Calculated properties

Q: What does WC give for Cs3O4F (I4/mmm)?
A: The density of states within about 0.2 eV of the Fermi level is 1.587 states/eV per atom.

Task: estimate the PBEsol result for In3B2Sb5 (C2/m).
Answer: density of states within about 0.2 eV of the Fermi level 0.416 states/eV per atom